Computed values

DFT (r2SCAN) gives cubic LaMgCuAg (F-43m) a 450 nm reflectance of 47 %, a 550 nm reflectance of 57 %, a 633 nm reflectance of 63 % and a 650 nm reflectance of 62 %.
r2SCAN+U gives monoclinic BeNiGe₂O₆ (C2/c) a c-axis hole mass mh,c of 3.7 m0 and a hole effective mass perpendicular to the bc plane of 31 m0.